[DFT (LDA)] In3AlGaAs5 (Cm) (remark: doubtful: it includes the strain energy of another functional's geometry): alloy formation enthalpy from the Imm2 parent compounds In3Ga2As5 and In3Al2As5 = 0.431 meV/atom